Calculations on a single Rh-for-W substitution 3.1 Å under the terminating Si plane of tetragonal WSi2(112) with rev-vdW-DF2 yield a perpendicular height of rhodium measured from the outermost atoms of the clean surface of -3.23 Å, a shift of Rh from its lattice site of 0.09 Å, a distance from the rhodium atom to its nearest silicon neighbor of 2.56 Å, a Bader charge on Rh of -0.75 e and a largest atomic displacement in the host lattice of 0.17 Å.